First-principles data

compound	case	theory	remark	result
near-interface O interstitial in HfO2/Ge(001)	1.1 Å into the Ge from interface 1, the upper (001) face of Ge against HfO2, bonded to 2 Ge at charge +2, bonded to 1 Ge + 1 Hf at charge -2	HISS	one site in one model; includes a wider rearrangement of the stack; not converged with the cell's size; the same calculation in HSE06 missed its lab check	E_t − E_v (+2/0), Ge 0.61 eV
near-interface H interstitial in Al2O3/Ge(001)	0.3 Å into the Ge from interface 2, the lower (001) face of Ge against Al2O3, bonded to 1 O at charge +1, bonded to 1 O at charge -1	HISS	one site in one model; the H stays a proton, with its electrons on the stack's own atoms; its depth differs with its charge; the same calculation in HSE06 missed its lab check	E_t − E_v (+1/-1), Ge 0.60 eV
near-interfacial V_Ge center in a GeO2-on-Ge(001) stack	depth 8.4 Å in Ge (interface 2), site coordinated by 4 Ge	TASK	one site in one model; not converged with the cell's size; the same calculation in HSE06 missed its lab check	E_t − E_v (-1/-2), Ge 0.18 eV; E_t − E_v (-2/-3), Ge 0.59 eV